{"formula": "bare Ta(110) slab", "case": "surface Ta atom (bonded to H and 10 Ta, and to C and Si of the adsorbate; 0.1 Å above the adsorbate-free surface's top heavy atom) beside reacted SiMe2(NMe2)2 (split into C4H12NSi (on Ta), C2H5N (on Ta) and H (on Ta)), coverage 0.81 per nm²", "xc": "RPBE ΔSCF on r2SCAN+rVV10 geometries", "remark": "its lab check passed, but had no case like this; other products may be lower", "BE(Ta 4f7/2) relative to the Fermi edge with single-line experimental calibration [eV]": 22.09, "Ta 4f7/2 chemical shift referenced to the substrate's own Ta 4f7/2 line [eV]": 0.52}
{"formula": "bare, distorted (100) surface of cubic TaN", "case": "surface Ta atom (bonded to 4 N, and to N of the adsorbate; 0.5 Å below the adsorbate-free surface's top heavy atom) beside intact adsorbed W(NtBu)2(NMe2)2, coverage 0.65 per nm²", "xc": "RPBE ΔSCF on r2SCAN+rVV10 geometries", "remark": "its lab check passed, but had no case like this; the thin slab distorts; the surface is metastable, as it has a lower form; the slab is probably too thin, so it may be 0.4 eV off; its calibration, in a metal, may not carry over; at best metastable, as a reacted form is lower; a bond of the surface opens", "BE(Ta 4f7/2) relative to the Fermi edge with single-line experimental calibration [eV]": 23.33}